Computed values

the reaction Zn(C2H5)2* → Zn(C2H5)* + C2H5* on Co(0001) | optB88-vdW//rev-vdW-DF2 (remark: the same calculation in rev-vdW-DF2 missed its lab check; it probably has a faster way to split; no saddle, as the path falls straight to the products; a reactant or product has no intact minimum) | highest energy on the proposed pathway, relative to the vapour-phase reactant -1.29 eV
the reaction Al(CH3)Br2* → Al(CH3)Br* + Br* on Mo(110) | rev-vdW-DF2 (remark: this method missed its lab check; no saddle, as the path falls straight to the products; a reactant or product has no intact minimum; further bonds break past the saddle) | highest energy on the proposed pathway, relative to the vapour-phase reactant -2.83 eV
elementary step C$_{2}$H$_{2}$_ad → 2 CH_ad on Ir(111) with a C precoverage of 3.9 × 10¹⁴ atoms/cm², surface cell area 1.03 nm² | r²SCAN+rVV10//rev-vdW-DF2 (remark: the same calculation in rev-vdW-DF2 missed its lab check on clean surfaces' barriers; the search may have missed a lower arrangement of the layer; the barrier may be far too high, as the top wasn't joined to the reactant; any barrier to entering the layer is left out; no saddle, as the path falls straight to the products) | highest energy on the proposed pathway, relative to the vapour-phase reactant -1.97 eV
the reaction SiH2F2* → SiHF2* + H* on Rh(111) | optB88-vdW//rev-vdW-DF2 (remark: the same calculation in rev-vdW-DF2 missed its lab check; it probably has a faster way to split; no saddle was found on the path; a reactant or product has no intact minimum) | highest energy on the proposed pathway, relative to the vapour-phase reactant -0.25 eV